Computed values

TaBO4(110) with a BeO(10-10) overlayer; r2SCAN+rVV10; interfacial work of separation: 0.490 J/m^2; d_min (film–substrate): 1.83 Å; interface dipole: 1.45 eV
P-3m1 PdTe2(0001) on Fm-3m Cs2TeCl6(111); r2SCAN+rVV10 (remark: this method failed a lab check: work of separation); interfacial work of separation: 0.218 J/m^2
Cmcm Nb2B3(010) on P63/mmc Ru(0001); r2SCAN+rVV10; interfacial work of separation: 4.77 J/m^2; d_min (film–substrate): 2.46 Å; work function difference (film minus the substrate): -1.07 eV
SiC(110) (F-43m) with a ZrS2(0001) overlayer, lattice match 3; r2SCAN+rVV10; interfacial work of separation: 0.575 J/m^2; d_min (film–substrate): 1.87 Å; interface dipole: 0.806 eV
GaAs(110) with a Cu2SnS3(010) overlayer; r2SCAN+rVV10; interfacial work of separation: 1.49 J/m^2; d_min (film–substrate): 2.35 Å; interface dipole: 0.529 eV
P63/mmc Ti3Al(10-10) on P63mc MgTe(10-10); r2SCAN+rVV10 (remark: this method failed a lab check: work of separation); interfacial work of separation: 1.46 J/m^2
Zr3GeO8(001) with an In(001) overlayer; r2SCAN+rVV10 (remark: this method failed a lab check: work of separation); interfacial work of separation: 0.463 J/m^2
Pt(001)/orthorhombic perovskite-type SrHfO3(001) stack; r2SCAN+rVV10 (remark: this method failed a lab check: a work of adhesion's change between two substrates); interfacial work of separation: 1.68 J/m^2; metal–substrate work of adhesion Wa (not exceeding 2σ_metal): 1.68 J/m^2; angle of contact: 109 °
P-421m BaTe3(101) on P4/nmm LaCuOS(101); r2SCAN+rVV10; interfacial work of separation: 0.846 J/m^2; d_min (film–substrate): 2.53 Å; interface dipole: 1.28 eV
Ir2P(100) with a Ti(10-11) overlayer, lattice match 2; r2SCAN+rVV10; interfacial work of separation: 7.33 J/m^2; d_min (film–substrate): 2.41 Å; work function difference (film minus the substrate): -0.996 eV
Cu2SnTe3(010) with a HoHg(110) overlayer; r2SCAN+rVV10; interfacial work of separation: 1.45 J/m^2; d_min (film–substrate): 2.80 Å; work function difference (film minus the substrate): -0.741 eV
MgCu2(111) with a Cu2SnTe3(101) overlayer, lattice match 2; r2SCAN+rVV10; interfacial work of separation: 1.60 J/m^2; d_min (film–substrate): 2.38 Å; work function difference (film minus the substrate): -0.0519 eV
Im-3m Na(110) on P4/mmm NbIr(101); r2SCAN+rVV10; interfacial work of separation: 1.42 J/m^2; d_min (film–substrate): 3.01 Å; work function difference (film minus the substrate): -1.30 eV
P6/mmm LaCu2(10-10) on P63mc MgTe(10-10); r2SCAN+rVV10 (remark: this method failed a lab check: work of separation); interfacial work of separation: 1.10 J/m^2
La3TaO7(100) with an Al(111) overlayer, lattice match 3; r2SCAN+rVV10 (remark: this method failed a lab check: work of separation); interfacial work of separation: 0.740 J/m^2
Pt(111)/HfO2(111) (baddeleyite type) stack; r2SCAN+rVV10 (remark: this method failed a lab check: a work of adhesion's change between two substrates); interfacial work of separation: 1.23 J/m^2; metal–substrate work of adhesion Wa (not exceeding 2σ_metal): 1.23 J/m^2; angle of contact: 115 °